Formula; Space group; Theory; Remark; Mixing enthalpy with respect to Fm-3m Fr2ScAgCl6 and Fm-3m K2ScAgCl6 [meV per atom]
FrKScAgCl6; F-43m, No. 216; HSE06 hybrid DFT; doubtful: the cell and its end members may not have kept one structure; 2.598